amorphous HfO2 with 6.7×10¹⁴ OH/cm², butyltrihydroxysilane adsorbed, 1.19 nm² supercell by r2SCAN+rVV10 (remark: one patch of a glass that a learned potential made) → change in the cell's dipole moment on adsorption (positive if its positive end points outward) 0.17 e Å, zero-point correction to the adsorption energy 0.08 eV, harmonic entropy of adsorption (250 °C, 1 bar) -238 J/(mol K)